First-principles data

P21/c monoclinic ZrO2 with cation-site La (6.25%) and anion-site F (3.12%) (σ = 0, single SQS configuration, Zr30La2O62F2) was studied in HSE06 on r2SCAN+rVV10 geometries (remark: not checked against measurements), where its computed E_g (counting any defect levels) equals 5.30 eV.

The [0-11]-oriented step edge, as found on vicinal surfaces inclined toward (100), on the (211) face of W [Im-3m, cubic] (8-fold coordinated W atom (neighbors within 3.28 Å) on the stepped (311) surface with 7.3 Å wide terraces and unreconstructed single-layer steps) was studied in PBEsol, where its displacement Δz from the ideal bulk site along the outward normal of the vicinal surface equals -0.16 Å, its mean bond strain with respect to the bulk crystal equals -2.9 % and its occupied d-band center relative to the Fermi level equals -2.27 eV.

Within optB86b-vdW on r2SCAN geometries, vacancy-mediated hafnium diffusion in Ti3SiC2 [P6_3/mmc, hexagonal] (occupying the Si lattice site, associated with a missing Si atom) (remark: the same calculation in r2SCAN missed its lab check; diffusion in real samples may be far faster) is found to have an activation energy of diffusion with equilibrium vacancies, referenced to bulk Si of 3.34 eV.

[Cu(HO2)(H2O2)(O2)(H2O)] in water (square planar, triplet, ligand bound by 2 O and 1 OH, protonated at O ×2 and coordinated O; ligand, in any protonation state: peroxide) was studied in B3LYP-D4/C-PCM with no outer waters (remark: a ligand is largely a radical, so the oxidation state is only formal), where its highest harmonic vibrational frequency equals 3784 1/cm.

Within harmonic transition-state theory on r2SCAN+rVV10//rev-vdW-DF2, the dissociation of adsorbed MoO2F2 into adsorbed MoOF2 and O on F-precovered Mo(110) (10.7 F atoms per nm²) (1.12 nm² surface supercell) (remark: the same calculation in rev-vdW-DF2 missed its lab check on clean surfaces' barriers; the layer rearranges into a higher form than its reference, and a lower one may exist; the layer has a lower arrangement that the search missed; only an estimate, as no saddle converged; may be too fast, as any rise to the separated fragments isn't counted) is found to have a 200 °C forward rate constant, log10(k/s⁻¹) of 10.1, a 300 °C forward rate constant, log10(k/s⁻¹) of 10.5 and a 400 °C forward rate constant, log10(k/s⁻¹) of 10.9.

Within ωB97X-D3(BJ), the transition state for gas-phase ligand exchange between HfH3F and SiH4 to give HfH4 and SiH3F (on the S = 0 spin surface) is found to have a bond-forming Si···F distance of 1.81 Å and a MBO(Si···F) for the bond being formed of 0.59.

Within r²SCAN, an O atom (bonded to 2 In and 2 Zn; 2.22 Å from the defect) at interstitial H (charge -1; as H on metal; nearest metals Zn at 1.7 Å, In at 1.8 Å, Zn at 2.8 Å, Ga at 3.1 Å and In at 3.2 Å) in amorphous phase of In-Ga-Zn-O with 3:1:1 cation stoichiometry (remark: such values missed their lab check; a learned potential made the glass; usually not the lowest form at this charge) is found to have an electric quadrupole coupling constant C_Q of the O-17 nucleus of 2.90 MHz and an electric field gradient asymmetry parameter of 0.62.

Within r2SCAN+rVV10, Th diffusion along the coincidence interface of Ir(111) with two sheets of graphene (13:16 surface unit cell match, twist angle 13.9°, graphene strain -0.5% and -0.5%) (remark: the same calculation in r2SCAN missed its lab check; an idealized interface) is found to have a migration energy of the Th–vacancy pair on Ir sites along [-101] of 2.37 eV, a migration energy of the Th–vacancy pair on Ir sites along [1-21] of 2.37 eV, a migration activation energy E_m of interstitial(cy) Th parallel to [-101] of 2.84 eV and a migration activation energy E_m of interstitial(cy) Th parallel to [1-21] of 2.84 eV.

Within r2SCAN+rVV10, substitutional defect As_Se in an unsupported GaSe sheet one monolayer thick (remark: a lower bound, as the guest's own compounds aren't counted; not checked against measurements) is found to have a formation energy of the neutral defect (Ga-rich, As from solid As) of 0.54 eV and a formation energy of the neutral defect (Se-rich, As from solid As) of 1.80 eV.

An O atom (bonded to 2 In and 2 Zn; 3.27 Å from the defect) (the higher in coupling of 2 such) at an O vacancy with one H 4.2 Å away (charge +1; as H on metal; the missing O was bonded to 3 In and 1 Zn; the metals nearest to the vacant site are In at 2.0 Å, In at 2.3 Å, In at 2.5 Å, Zn at 2.6 Å and Zn at 2.6 Å) in amorphous In-Zn oxide (In:Zn = 1:1) was studied in HSE06 on r2SCAN geometries (remark: such values missed their lab check; a learned potential made the glass), where its electric quadrupole coupling constant C_Q of the O-17 nucleus equals 2.72 MHz.

Within RPBE//rev-vdW-DF2, CH3C(CH3)N* → CH3C(CH2)N* + H* on θ-CuAl2(101) (Al/Cu-terminated) (remark: not checked against measurements) is found to have a ΔE_r (each adsorbed species calculated separately) of 0.67 eV.

Within RPBE ΔSCF on r2SCAN+rVV10 geometries, a surface Co atom (bonded to 9 Co, and to C of the adsorbate; level with the adsorbate-free surface's top heavy atom) beside intact adsorbed PhSH on bare Co(0001) (coverage 1.19 per nm²) (remark: its lab check passed, but had no case like this; at best metastable, as a reacted form is lower; about the mean of a spin-split line) is found to have a Co 2p3/2 BE shift from the substrate signal of -0.14 eV.

The Ta_Al defect in ordered Ga0.25Al0.75P [P-43m, cubic] (ordered alloy) was studied in HSE06 (remark: spin-orbit coupling matters here, and is left out; less sure for a partly filled d or f shell), where its E(2+/+) - E_VBM equals 0.56 eV, its E_CBM - E(2+/+) equals 1.75 eV, its E(+/0) - E_VBM equals 1.26 eV and its E_CBM - E(+/0) equals 1.04 eV.

The recoil ejection of F from the surface of hydroxylated monoclinic HfO2(001), with 7.6 bridging OH per nm², then modified (added HF: 0.9 per nm²) (primary knock-on atom F, 0.08 Å deeper than the outermost atom, 1 F–Hf bond to the slab, directed along the normal toward vacuum, 1.06 nm² cell, 0 K) was studied in r2SCAN+rVV10 on r2SCAN geometries (remark: not checked against measurements), where its E_removal (neutral F to infinite separation, unrelaxed) equals 7.22 eV.

Within r2SCAN on HSE06 geometries, the Si_Zr-Ta_Zr complex in monoclinic ZrO2 (charge 0, spin 1/2, about C1 symmetry, nucleus: O with 3 Zr at 2.07 to 2.17 Å, 2.8 Å from the atom with the most spin) (remark: this charge is never the stable one) is found to have a ¹⁷O quadrupole coupling constant of -0.96 MHz and a Voronoi spin population of the atom of 0.033 electrons.

Within PBE0-D3(BJ)//ωB97X-D3(BJ), the reactant complex of the gas-phase ligand exchange Ti(N(CH3)2)3Cp + AlCl3 → Ti(N(CH3)2)3Cl + AlCpCl2 (2S+1 = 1) (remark: not checked against measurements) is found to have a ΔH_298 with respect to the isolated reactants of -175.7 kJ/mol.

A C atom (bonded to H and 2 C, and to Ni of the surface) of adsorbed MgCp2 (with a ligand detached from its metal) on bare NiAl(110) (coverage 1.08 per nm²) was studied in r2SCAN ΔSCF on r2SCAN+rVV10 geometries (remark: its lab check passed, but had no case like this; partly dissociated, with a bond stretched by over 18%), where its binding energy of the C 1s photoemission line (zero at the Fermi level, calibrated using one measured line) equals 284.01 eV.

Within r2SCAN+rVV10, a top Y atom (originally bonded to 3 O and 3 F) carrying 1 H (the surface has 1 F fewer) on fluorinated bixbyite Y2O3(111) with 3.1 F/nm² (surface unit cell of 1.94 nm²) is found to have a Bader charge on Y of 2.21 e, a displacement of the Y atom away from the surface of -0.01 Å, a shortest Y–surface bond length of 2.18 Å and a N_b(Y–surface), remaining of 5.

the surface reaction CH3C(CH3)NCCHN_ads → CH3C(CH2)NCCHN_ads + H_ads on CoSi2(110), Co/Si termination was studied in r2SCAN+rVV10//rev-vdW-DF2 (remark: not checked against measurements), where its ΔE_r (each adsorbed species calculated separately) equals 0.14 eV.

Within RPBE on r2SCAN+rVV10 geometries, a shorted capacitor of wurtzite Al0.67Sc0.33N (0001) between Ti-ended TiN(111) electrodes (8 cation planes thick, ordered alloy with zigzag chains of the rarer cation, rock-salt TiN strained to fit the film, abrupt single-domain model, with Sc in place of all the outermost cations at its top interface, polarized away from the top interface) (remark: not checked against measurements; the electrode is strained by up to 5.6%; carriers spilled into the film in r2SCAN+rVV10, so barriers and fields reflect a pinned band edge, not the interface) is found to have a top-contact Schottky barrier for electrons minus that of the stoichiometric contact of -1.20 eV.

Within transition-state theory with Eckart tunneling on PBE0-D3(BJ)//ωB97X-D3(BJ), the protolytic elimination of HBr from WBr5 + HCOOH to form W(HCOO)Br4 in the gas phase (remark: the same calculation in ωB97M-V missed its lab check on rates; strong spin-orbit coupling is left out) is found to have a log₁₀ of the rate coefficient in cm³ molecule⁻¹ s⁻¹ at 100 °C in the high-pressure limit of -16.8, a log₁₀ of the rate coefficient in cm³ molecule⁻¹ s⁻¹ at 200 °C in the high-pressure limit of -16.3, a log₁₀ of the rate coefficient in cm³ molecule⁻¹ s⁻¹ at 300 °C in the high-pressure limit of -16.0 and a log₁₀ of the rate coefficient in cm³ molecule⁻¹ s⁻¹ at 400 °C in the high-pressure limit of -15.7.

the reaction 5 Mo(N(CH3)2)4(g) + 3 SiH3CH3(g) → Mo5Si3(s) + 20 CH3NCH2(g) + 13 H2(g) + 3 CH4(g) was studied in ωB97M-V with measured sublimation enthalpies and rev-vdW-DF2's formation energy of the solid (remark: this method missed its lab check), where its heat of reaction at 298 K (ΔH) equals 5.36 eV.

Within PBEsol, the band of the Mo-N stretch of NH bonded to Mo and N (one mode per cell) at the reacting site after the step O-MoCl4* + N2H4 → O-MoCl3(NHNH2)* + HCl (earlier: MoCl5 binds at O-H and loses Cl as HCl) on SiO2(101) (α-cristobalite, 4.9 single silanols/nm²) (1.6 nm² supercell) (remark: the product may have lower forms) is found to have a mean length of the bonds involved in the stretch of 1.943 Å.

one Si atom on free-standing monolayer H-phase WS2 with the closest cross-face pair of S vacancies was studied in transition-state theory on HSE06-D3(BJ) on r2SCAN+rVV10 geometries (remark: not checked against measurements; bonds of the sheet break open; rough, by a factor of ten or more; no tunnelling), where its log₁₀ of the rate in s⁻¹ of crossing the membrane's permeation barrier from the landing site (T = 25 °C) equals -36.7 and its log₁₀ of the rate in s⁻¹ of crossing the membrane's permeation barrier from the landing site (T = 400 °C) equals -9.1.